Computed values

Task: estimate the TASK result for V_As close to the interface of Al2O3 and As-terminated In0.5Ga0.5As(001) (1.1 Å into the In0.5Ga0.5As from interface 1, the upper As-terminated (001) face of In0.5Ga0.5As against Al2O3, at a site bonded to 1 Al + 1 Ga + 1 In) (remark: one site in one model; one charge is only metastable; not converged with the cell's size; a charge may be bound only by the small cell; the same calculation in HSE06 missed its lab check).
Answer: transition level above valence band of In0.5Ga0.5As (+1/0) 0.91 eV